DFT results

Q: What does r²SCAN give for tetragonal ordered Ta0.5Nb0.5Mo [P4/mmm]?
A: The average interband contribution to Im(ε) in the 800–2500 nm range is 30.